Simulation summary

Within revPBE, C14 ScFe2 (P63/mmc) is found to have a spin magnetic moment of Sc of 0.46 μ_B and a spin magnetic moment of Fe of 1.88 μ_B.
Within r²SCAN, C15 ScNi$_{2}$ is found to have a spin magnetic moment of Sc of 0.00 μ_B and a spin magnetic moment of Ni of 0.00 μ_B.